Computed values

At the transition-state theory on optB88-vdW//r²SCAN+rVV10 level, SiHCl3 adsorbed on amorphous SiO2 with 4.1 OH per nm² (1.45 nm² cell) (remark: not checked against measurements; one patch of a glass that a learned potential made; the slab has a lower form) shows an Arrhenius activation energy for molecular desorption (250 °C) of 0.71 eV, a log10 of the rate constant for non-dissociative desorption in s⁻¹ at 150 °C of 7.6, a log10 of the rate constant for non-dissociative desorption in s⁻¹ at 250 °C of 9.2, a log10 of the rate constant for non-dissociative desorption in s⁻¹ at 350 °C of 10.3 and a log10 of the rate constant for non-dissociative desorption in s⁻¹ at 450 °C of 11.0.